Calculated properties

formula, symmetry, system, method, remark, result
"NH2NH* on CO-precovered Ir(111), 7.8 CO nm⁻²", -, surface cell area 1.03 nm², optB88-vdW//rev-vdW-DF2, "the same calculation in rev-vdW-DF2 missed its lab check on clean surfaces; the layer rearranges into a higher form than its reference, and a lower one may exist", ΔEf [NH3(g)/H2(g) reference] 0.81 eV; change in adsorption energy relative to the clean surface (positive = weaker binding) 0.40 eV
ceria (cerium(IV) oxide), Fm-3m, nickel-for-cerium substitution (Ni_Ce), HSE06, less sure for a partly filled d or f shell; r2SCAN misplaces the host's 4f levels; an unsure finite-size correction; the host's gap may be too narrow; this method missed its lab check, (+6/+5) charge transition level above the VBM 0.58 eV; (+6/+5) charge transition level below the CBM 3.05 eV
α-cristobalite SiO2(101) with 4.9 single silanols per nm², -, "band of the rock of CH2 bonded to C and N (mixed with the skeletal bend at CH2 bonded to two C; the 4th highest in wavenumber of 4 such; one mode per cell) at the reacting site after the step O-H* + SiMe3(NC4H8) → O-SiMe2(NC4H8)* + CH4, 1.6 nm² cell", PBEsol, not checked against measurements; the product may have lower forms, IR band intensity per simulation cell (electric field along the surface normal) 3.3 km/mol
hydroxylated (0001) slab of wurtzite ZnO (bridging OH: 5.6 nm⁻²), -, "Si atom (in C6H16NSi; bonded to 2 H and N, and to O of the surface) of reacted SiH3(NiPr2) (split into C6H16NSi (on O) and H (on Zn)), adsorbate coverage of 0.92 per nm²", r2SCAN+rVV10, the slab has an unscreened polarization field; other products may be lower, min. Si-H bond distance 1.49 Å; length of the longest silicon–hydrogen bond 1.55 Å; silicon–nitrogen bond length 1.73 Å; Si–O(surf) bond length 1.60 Å; perpendicular height above the outermost heavy atom of the adsorbate-free substrate 1.4 Å
amorphous In-Ga-Zn oxide (In:Ga:Zn = 2:1:3), -, "Zn atom (bonded to 5 O at 1.92 to 2.20 Å), defect-free, quenched sample 6", r²SCAN, "such values missed their lab check; a learned potential made the glass; the sign means little, as η is near 1", ⁶⁷Zn quadrupolar coupling constant C_Q 27.2 MHz; EFG asymmetry parameter η 0.92
bixbyite yttrium(III) oxide, -, "tin-for-yttrium substitution (Sn_Y), Y sublattice position coordinated by 6 O atoms, mean separation 2.28 Å, total spin magnetization 1 μB (charge state 0), 0 μB (charge state -1)", r²SCAN, "one charge is never the lowest (negative U); the host also self-traps holes; such barriers missed their lab check, and real ones can be far lower", "classical barrier for hole capture at charge state -1 (configuration-coordinate diagram) 0.61 eV; nonradiative hole capture barrier in the Marcus approximation, charge state -1 before capture 0.48 eV"
"Ga DB (N_3 back-bonds) with added O, SiO2 on polar GaN, near-interface", -, "0.7 Å deep in GaN, interface 1, Ga-face (0001) GaN/SiO2", HSE06, one site in one model; the passivant also bonds to other atoms, "total spin magnetization in charge state -1 0.00 μB; nearest-neighbour distance of the O atom (O–Ga), q = -1 1.926 Å; net atomic charge on the O atom from IAO population analysis, charge state -1 -0.76 e"
atomic O adsorbed on Ru(0001) precovered with 1.3 hfac per nm², -, "1.59 nm² cell, hfac: hexafluoroacetylacetonate", r2SCAN+rVV10//rev-vdW-DF2, the same calculation in rev-vdW-DF2 missed its lab check on clean surfaces, ΔEf [H2O(g)/H2(g) reference] -0.77 eV
bare TiN(100) + 22.4 O/nm², -, "recoil ejection of Ti from the surface, 0.71 nm² slab at 0 K, Ti launched along the outward normal from 2.15 Å below the top atom, 5 bonds to substrate O", r2SCAN molecular dynamics, "not checked against measurements; the free atom's calculated spin isn't the real one's; from the kinematics of one elastic head-on hit from behind, so not a sputtering threshold", minimum He projectile energy E_min for the threshold recoil 50.4 eV; minimum Ne projectile energy E_min for the threshold recoil 17.2 eV; minimum Ar projectile energy E_min for the threshold recoil 14.5 eV; minimum Kr projectile energy E_min for the threshold recoil 15.5 eV; minimum Xe projectile energy E_min for the threshold recoil 18.3 eV; minimum electron kinetic energy needed to reach the recoil threshold 251 keV
N vacancy plus F close to the interface between Al2O3 and the (0001) face of GaN, -, "6.2 Å deep in GaN, interface 2, N-face (000-1) GaN/Al2O3", TASK, one site in one model; shallow levels aren't counted, stable charge state at the VBM of GaN 2 e; stable charge state at the CBM of GaN 0.00 e
"In cluster with 4 atoms on θ-TaN(0001), the next N sites being fully occupied by NH", -, "lowest-energy structure found, unreacted with the surface", PBEsol, the same calculation in r2SCAN+rVV10 missed its lab check; an idealized termination, energy gain per atom on clustering of isolated adatoms (positive if clustering is favourable) -0.21 eV; ΔE for detaching one adatom to infinite separation on the surface -0.35 eV; binding energy per atom relative to free atoms (positive = bound) 1.80 eV; splitting energy into 2-atom + 2-atom adsorbed clusters -0.38 eV
amorphous indium gallium zinc oxide with an atomic ratio of In:Ga:Zn = 3:1:2, -, "Zn atom (bonded to 4 O; 3.65 Å from the defect) at interstitial H (charge -1; as H on metal; nearest metals Zn at 1.6 Å, Zn at 1.8 Å, Zn at 3.0 Å, Zn at 3.6 Å and Ga at 3.7 Å)", r²SCAN, "not checked against measurements; a learned potential made the glass; usually not the lowest form at this charge; includes a lasting rearrangement of the glass; without the cell's charged background, about 0.2 eV higher per unit of positive charge; with the core hole its sign may differ", initial-state contribution to the Zn 1s binding energy shift from the average over Zn atoms in the defect-free film -0.01 eV; change in the atom's initial-state Zn 1s binding energy on introducing the defect 0.06 eV
unsupported 6-cation-layer (001) slab cleaved from ferroelectric o-ZrO2 (Pca21), -, "polar axis along c, 1×2 supercell (53 Å²) with 2 OH⁻ adsorbed on the positive surface and 2 H⁺ on the negative, 1 Ce substituting for Zr in the positive surface's outermost cation layer", r2SCAN on r2SCAN+rVV10 geometries, not checked against measurements; sensitive to the arrangement of H, dopant-induced shift in the vacuum-level step ΔE_vac (P+ surface minus P− surface) 0.01 eV
aqueous-phase deprotonation reaction [Co(C2H4NO2)(H2O)4]²⁺ → [Co(C2H4NO2)(OH)(H2O)3]⁺ + H⁺, -, "ligand, in any protonation state: glycinate", ωB97M-V/SMD//B3LYP-D4 with 12 explicit outer waters plus a DLPNO-CCSD(T) correction found without them, the same calculation in ωB97M-V/SMD missed its lab check; the method's mean absolute error on like measurements is 1.9 log units; a large T1 diagnostic, −log Ka at 25 °C 7.4
amorphous indium gallium zinc oxide with an atomic ratio of In:Ga:Zn = 1:4:1, -, "H atom (of a hydroxyl; nearest O at 0.990 and 1.65 Å; its O has Ga at 1.97 Å (which has 5 O), Ga at 2.08 Å (5 O), Ga at 2.11 Å (5 O)) at interstitial H (charge -1; as a hydroxyl; nearest metals Ga at 2.3 Å, Ga at 2.5 Å, Ga at 2.5 Å, Ga at 2.6 Å and Ga at 2.7 Å)", HSE06 on r2SCAN geometries, "such values missed their lab check, which had only other elements; a learned potential made the glass; it may ionize in a larger cell; metals trap two of the electrons, and in HSE06 such forms are almost never as stable as charge +1", ²H quadrupolar coupling constant (C_Q) 0.208 MHz; EFG asymmetry parameter η 0.09
(110) surface of α-PdCl2, -, "reaction Pd* + Cl* + H2O(g) → Pd(OH)* + HCl(g) at a top Pd atom (originally bonded to 4 Cl), 1.55 nm² surface cell", HSE06-D3(BJ)//r2SCAN+rVV10, not checked against measurements, ΔE_uptake of the ligand 0.94 eV
"C-doped AlN (P63mc, 1.39% of Al sites substituted, 6.7×10²⁰ cm⁻³)", -, "periodic array of neutral dopants, at the undoped r2SCAN lattice, a competing form, site symmetry 3m", r²SCAN, not checked against measurements, energy relative to the preferred form with site symmetry m 0.28 eV; mean nearest-neighbour distance of carbon 1.799 Å; length of the shortest bond to carbon 1.517 Å; longest C nearest-neighbor bond length 2.645 Å; shift of C away from its nominal lattice site 0.36 Å; total magnetic moment per dopant 1 μB
adsorbate-free Mo(110), -, "band of the rock of CH3 bonded to C (the highest in wavenumber of 3 such; one mode per cell) at the reacting site after the step AlMe2(OiPr) → AlMe(OiPr)* + Me*, cell area 1.1 nm²", rev-vdW-DF2, not checked against measurements; the product may have lower forms, IR band intensity per simulation cell (electric field along the surface normal) 5.8 km/mol
Si2CN4, Aea2, Cd on C's site, DD-RSH-CAM, the carriers may be the host's own; a charge may not be stable, (+4/+3) charge transition level above the VBM 1.30 eV; (+4/+3) charge transition level below the CBM 6.16 eV
the transition state of the gas-phase ligand exchange TiI4 + Ga(CH3)3 → Ti(CH3)I3 + Ga(CH3)2I, -, "singlet path, step 2 of 2", ωB97X-D3(BJ), -, imaginary frequency ν‡ (absolute value) 52 cm⁻¹; Hirshfeld fragment charge (first reactant) -0.15 e
β-gallia, C2/m, "silver-for-gallium substitution (Ag_Ga), charge -1, spin 1/2, on the Ga site with 6 O at a mean 2.00 Å, about C1 symmetry, nucleus: Ga with 4 O at 1.81 to 1.87 Å, 3.29 Å from the atom with the most spin", DD-PBE0 on HSE06 geometries, the isotropic part lacks core polarization, Fermi contact term for ⁶⁹Ga -12.8 MHz; dipolar hyperfine coupling T(⁶⁹Ga) (A∥ = A_iso + 2T) 1.09 MHz
amorphous indium gallium zinc oxide with an atomic ratio of In:Ga:Zn = 1:2:1, -, "Ga atom (bonded to 4 O; 3.82 Å from the defect) at an O vacancy (charge +2; the missing O was bonded to 2 In and 1 Ga; nearest metals Ga at 2.4 Å, In at 2.4 Å, In at 2.4 Å, Zn at 3.0 Å and In at 3.6 Å)", HSE06 on r2SCAN geometries, such values missed their lab check; a learned potential made the glass, ⁷¹Ga quadrupole coupling constant (C_Q) 12.4 MHz
aqueous-phase reaction of Si(OH)2F-OH with F⁻ that breaks the Si–O bond, -, "3 additional explicit water molecules, 1 M etchant, associative mechanism", ωB97M-V/SMD//B3LYP-D4, this method missed its lab check, gas-phase electronic term ΔE‡_gas of the Gibbs energy of activation at 25 °C -77.8 kJ/mol; implicit solvation term in ΔG‡ (25 °C) 75.2 kJ/mol; zero-point energy contribution to the Gibbs free energy of activation at 25 °C 13.3 kJ/mol; thermal contribution to the activation enthalpy (excluding zero-point energy) at 25 °C -9.1 kJ/mol; entropic contribution (−TΔS‡) to the Gibbs free energy of activation at 25 °C 73.1 kJ/mol
AlP (F-43m) at a substitutional Te doping level of 7.6×10²⁰ cm⁻³ (P-site dopant fraction x = 3.12%), -, "neutral dopants in a periodic supercell, undoped r2SCAN lattice parameters, without SOC", LAK on r2SCAN geometries, not checked against measurements, energy of the lowest split conduction-band-edge level in the doped crystal relative to the undoped edge -0.199 eV; unfolding weight of the lowest-energy CBM sublevel 33 %; dopant-induced shift of the second-lowest CBM sublevel 0.010 eV; spectral weight of the second-lowest CBM-derived level 66 %
gas-phase protolysis Pt(CH3)2CpI + HI → Pt(CH3)CpI2 + CH4, -, -, transition-state theory with Eckart tunneling on ωB97M-V//ωB97X-D3(BJ), this method missed its lab check on rates, "log₁₀ reaction probability per collision (100 °C, high-pressure limit) -20.0; log₁₀ reaction probability per collision (200 °C, high-pressure limit) -16.8; log₁₀ reaction probability per collision (300 °C, high-pressure limit) -14.6; log₁₀ reaction probability per collision (400 °C, high-pressure limit) -13.0"
baddeleyite-type hafnium dioxide, -, "sulfur-sulfur pair (S_O–S_O), charge +1, spin 1/2, on the O site with 3 Hf at a mean 2.08 Å and the O site with 3 Hf at a mean 2.08 Å, about C1 symmetry, nucleus: S with 4 Hf at 2.40 to 3.08 Å and 1 S at 2.54 Å, part of the defect, 2.54 Å from the atom with the most spin", PBEsol on HSE06 geometries, this charge is never the stable one; the isotropic part lacks core polarization, isotropic ³³S hyperfine constant 78.5 MHz; uniaxial hyperfine constant (A∥ − a)/2 of sulfur-33 27.2 MHz
hafnium zirconate (HfZrO4), Pc, "lanthanum-magnesium pair (La_Hf–Mg_Hf), polar orthorhombic phase, Hf and Zr in alternate (001) planes, charge 0, spin 1/2, about C1 symmetry, nucleus: Zr with 7 O at 2.04 to 2.30 Å, 2.1 Å from the atom with the most spin", DD-PBE0 on HSE06 geometries, "a lower, rearranged state exists", ⁹¹Zr quadrupole coupling constant CQ -51.5 MHz; Voronoi atomic spin population ρ -0.007 electrons
orthorhombic iridium monosilicide (IrSi), Pnma, "Br bound to the Ir vacancy, 6 Si and 1 Ir around the Br atom, energy to form the vacancy counted, Br2 gas as the Br source, removed Ir placed in a pure Ir reservoir", PBEsol on rescaled r2SCAN geometries, not checked against measurements, energy of solution ΔE_sol (ZPE not included) 3.89 eV; E_sol incl. r2SCAN ZPE 3.91 eV
wurtzite Al0.67Sc0.33N doped with 16.7% Y on the cation sites, -, "Al24Sc16Y8N48 SQS (one configuration), (0001) film strained biaxially by 0%, homogeneous +P to -P or reverse switching through the layered hexagonal structure", r²SCAN, not checked against measurements, "polarization switching barrier 187.8 meV per formula unit; energy offset of the reversed-polarization state from the starting state, without dopant migration -0.8 meV per formula unit"
wurtzite gallium(III) nitride, P63mc, "fluorine-iron pair (F_N–Fe_Ga), charge +1, spin 2, about Cs symmetry, nucleus: Ga with 4 N at 1.91 to 1.95 Å, 3.31 Å from the atom with the most spin", r2SCAN on HSE06 geometries, -, ⁶⁹Ga quadrupole coupling constant -8.57 MHz; Voronoi atomic spin population ρ 0.010 electrons
Ti diffusion along the Σ11 (332)[1-10] symmetric tilt grain boundary in fcc Al, -, -, PBEsol, the same calculation in r2SCAN missed its lab check, activation energy for diffusion along [1-10] (including any defect formation energy) 1.39 eV; activation energy for diffusion along [11-3] (including any defect formation energy) 2.07 eV
the gas-phase protolysis Ti(CH3)Cl3 + CH3OH → Ti(CH3O)Cl3 + CH4, -, -, PW6B95-D3(BJ)//ωB97X-D3(BJ), the same calculation in ωB97M-V missed its lab check on transition metals' reaction enthalpies, ΔH of reaction at 298 K -178.2 kJ/mol